Computed values

[B3LYP-D4/C-PCM with no outer waters] [CoBr2(H2O)4] species in an aqueous medium, octahedral, quartet: O-H bond length of the most positive H = 0.971 Å, zero-point energy = 259.6 kJ/mol, coordination number of Co = 6
[B3LYP-D4/C-PCM with no outer waters] [Ce(C2HO4)(H2O)8]³⁺ dissolved in water, capped square antiprismatic, singlet, ligand bound by 1 carboxyl O, protonated at carboxyl O; ligand, in any protonation state: oxalate: O-H bond length of the most positive H = 0.979 Å, zero-point energy = 615.3 kJ/mol, coordination number of Ce = 9
[B3LYP-D4/C-PCM with no outer waters] [VF(OH)3(H2O)]⁻ dissolved in water, trigonal bipyramidal, triplet: O-H bond length of the most positive H = 0.971 Å, zero-point energy = 169.6 kJ/mol, coordination number of V = 5
[B3LYP-D4/C-PCM with no outer waters] [Mn(H3SiO4)(OH)(H2O)4] species in an aqueous medium, octahedral, sextet, ligand bound by 1 O, protonated at O ×3; ligand, in any protonation state: silicate: O-H bond length of the most positive H = 0.971 Å, zero-point energy = 408.6 kJ/mol, coordination number of Mn = 6
[B3LYP-D4/C-PCM with no outer waters] Y(C4H5O6)(H2O)6²⁺ (aq), dodecahedral, singlet, ligand bound by 1 alcohol OH and 1 carboxyl O, protonated at alcohol O, carboxyl O and coordinated alcohol O; ligand, in any protonation state: L-tartrate: O-H bond length of the most positive H = 0.971 Å, zero-point energy = 649.7 kJ/mol, coordination number of Y = 8
[B3LYP-D4/C-PCM with no outer waters] aqueous [Ce(H2P2O7)(H2O)7]⁺ ion, capped square antiprismatic, doublet, ligand bound by 2 phosphoryl O, protonated at phosphoryl O ×2; ligand, in any protonation state: pyrophosphate: O-H bond length of the most positive H = 0.973 Å, zero-point energy = 578.4 kJ/mol, coordination number of Ce = 9
[B3LYP-D4/C-PCM with no outer waters] aqueous [HfCl3(H2O)4]⁺ ion, pentagonal bipyramidal, singlet: O-H bond length of the most positive H = 0.973 Å, zero-point energy = 268.6 kJ/mol, coordination number of Hf = 7
[B3LYP-D4/C-PCM with no outer waters] aqueous [TaO(C5H7O2)2(OH)], distorted octahedral, singlet, ligand bound by 4 carbonyl O; ligand, in any protonation state: acetylacetonate: O-H bond length of the most positive H = 0.970 Å, zero-point energy = 627.9 kJ/mol, coordination number of Ta = 6